First-principles data

harmonic phonons (r2SCAN+U, with PBEsol+U's Born charges) predicts that Be₄CuO₅ in Imma has a lowest ω_opt(Γ) (r2SCAN+U, < 0 if imaginary) of 79 cm^-1, an ω_max(Γ) (r2SCAN+U, no LO-TO splitting) of 1071 cm^-1, a minimum phonon frequency over cell-doubling q-points calculated with r2SCAN+U (negative values indicate imaginary modes) of 29 cm^-1, a largest imaginary phonon frequency (r2SCAN+U, reported as negative, 0 if none) of 0 cm^-1, a highest r2SCAN+U phonon frequency of 1075 cm^-1 and an average phonon frequency (r2SCAN+U) of 566 cm^-1.